First-principles data

Task: estimate the DFT (r2SCAN) result for Rh<sub>2</sub>TaAl in #139.
Answer: colour CIELAB (L*) 76, colour CIELAB (a*) -2, colour CIELAB (b*) -2 and colour CIELAB (C*) 2

Q: What does DFT (r2SCAN) give for BaTiSeS<sub>2</sub> in #20?
A: The colour CIELAB (L*) is 63, the colour CIELAB (a*) is 1, the colour CIELAB (b*) is 4 and the colour CIELAB (C*) is 5.

Q: What does DFT (r2SCAN) give for Ba<sub>2</sub>Pd<sub>5</sub>Ge<sub>4</sub> in #69?
A: The colour CIELAB (L*) is 72, the colour CIELAB (a*) is -3, the colour CIELAB (b*) is 6 and the colour CIELAB (C*) is 6.

Task: estimate the DFT (r2SCAN) result for Mg<sub>4</sub>PdGa in #97.
Answer: colour CIELAB (L*) 90, colour CIELAB (a*) -1, colour CIELAB (b*) 4 and colour CIELAB (C*) 4

Q: What does DFT (r2SCAN) give for RhPdPt in #156?
A: The colour CIELAB (L*) is 90, the colour CIELAB (a*) is 0.00, the colour CIELAB (b*) is 4 and the colour CIELAB (C*) is 4.

Task: estimate the DFT (r2SCAN) result for Na2PdPb in C2/m.
Answer: colour CIELAB (L*) 72, colour CIELAB (a*) 2, colour CIELAB (b*) 0.00 and colour CIELAB (C*) 2

Q: What does r2SCAN+rVV10 give for Sr<sub>2</sub>Au<sub>2</sub>Bi in #127?
A: The colour CIELAB (L*) is 79, the colour CIELAB (a*) is -1, the colour CIELAB (b*) is 13 and the colour CIELAB (C*) is 13.

Task: estimate the DFT (r2SCAN) result for Ca<sub>2</sub>LaAg<sub>6</sub> in #191.
Answer: colour CIELAB (L*) 85, colour CIELAB (a*) 1, colour CIELAB (b*) 8 and colour CIELAB (C*) 8